Q: What does PET-OMat-S (machine-learned potential) give for Sr_K in KLa2TaO6 (space group #146) (on 1 of 4 sublattice sites) (remark: doubtful: the cells may differ in a second way, such as a distortion that only some of them made, so their differences needn't come from the stated change)?
A: The energy of substitution is -2.3 eV.

Task: estimate the MACE-MPA-0 (machine-learned potential) result for Ba3Al2SnO9 (space group #164).
Answer: c44 61.79 GPa, largest normal-mode wavenumber at the simulation cell's Brillouin-zone center 610.3 cm-1, ν_VRH 0.280, isotropic aggregate VP 5.984 km/s, polycrystalline transverse sound velocity 3.310 km/s and Debye temperature derived from elastic moduli 465.4 K

Q: What does HSE06+D3 give for a two-dimensional crystal of TeSe2 (space group #166) (5 monolayers)?
A: The calculated minimum direct band gap is 0.698 eV.

Task: estimate the DFT-r2SCAN result for C11b Cr2Al (space group #139).
Answer: unit-cell edge length a 2.929 Å and c 8.641 Å
In the lab, it shows a = 3.001, c = 8.637 Å (MoSi2 type).

Q: What does HISS give for a neutral Cl vacancy in a sheet of ZrBrCl (36-atom cell)?
A: The conduction band minimum below the vacuum level is 3.6 eV.

Task: estimate the DFT-r2SCAN result for BaCuBiSe3 (space group #11).
Answer: atomic volume 28 Å³ per atom

Task: estimate the DFT-r2SCAN result for CrRu2Zn (space group #123).
Answer: bulk modulus 242 GPa

Task: estimate the DFT-HSE06 result for the (100) surface of Zr2AuAg (space group I4/mmm) (10.6 Å film).
Answer: density of electronic states g(E) within roughly 0.2 eV on either side of the Fermi level 0.927 states/eV per atom

Task: estimate the PET-OMAD-S (machine-learned potential) result for the (10-10) surface of Y3PtZn3Si2 (space group P-62m) (5.9 Å film).
Answer: surface energy σ 1.5 J/m2

Q: What does DFT-PBEsol give for Ag2ZrCl6 (space group #148)?
A: The unit-cell edge length a is 6.588 Å, the c is 17.51 Å, the D_calc is 3.933 g/cc, the avg. NN distance rNN is 2.493 Å and the minimum interatomic distance is 2.468 Å.

Q: What does DFT-PBEsol give for neutral Ar_i in BaNb5O8 (space group #83) (28-atom host supercell)?
A: The density of electronic states g(E) within roughly 0.4 eV on either side of the Fermi level is 0.197 states/eV per atom.

Task: estimate the DFT-PBEsol result for Sr2BiI (space group R-3m).
Answer: mh* (harmonic average over directions) 0.330 m_0, Hill-averaged shear modulus GH 13.37 GPa, Young's modulus E in the Hill approximation 33.57 GPa, c11 44.86 GPa and c12 14.97 GPa

Q: What does rVV10 give for Mo_Pt (next to 5 Se and 1 Te) in Ti2Pt2Se7Te (space group #6) (on 1 of 4 sublattice sites)?
A: The energy of substitution is 0.5 eV.

Task: estimate the DFT (LDA) result for NbGa (space group I41/amd).
Answer: calculated energy gap 0.0 eV

Q: What does DFT-PBEsol give for neutral V_W in WRu3Si2 (space group #123) (24-atom host supercell)?
A: The density of electronic states g(E) within roughly 0.4 eV on either side of the Fermi level is 0.484 states/eV per atom.

Q: What does DFT-r2SCAN give for the (010) face of PtNiCu2Al6 (space group #8) (4.1 Å thick film)?
A: The calculated energy gap is 0.0 eV.